{"compound": "α-AlF3(11-20) surface", "system": "top Al atom (originally bonded to 5 F) carrying 3 Cl (the surface has 3 F fewer), 1.39 nm² cell", "method": "r²SCAN+rVV10", "remark": "a state may be metastable", "QTAIM charge of the Al atom [e]": 2.55, "Q_Bader(ligands, total) [e]": -2.41, "outward displacement Δz of the aluminum atom [Å]": 0.21, "shortest aluminum–surface bond length [Å]": 1.77, "CN of Al to the surface (remaining bonds, excluding ligands)": 2}
{"compound": "a-Al2O3 with 7.2 F/nm²", "system": "top Al atom (originally bonded to 2 O and 2 F) carrying 1 H (the surface has 1 F fewer), 1.11 nm² cell", "method": "r²SCAN+rVV10", "remark": "one patch of a glass that a learned potential made; the surface is metastable, as it has a lower form", "QTAIM charge of the Al atom [e]": 2.50, "outward displacement Δz of the aluminum atom [Å]": 0.05, "shortest aluminum–surface bond length [Å]": 1.77, "CN of Al to the surface (remaining bonds, excluding ligands)": 3}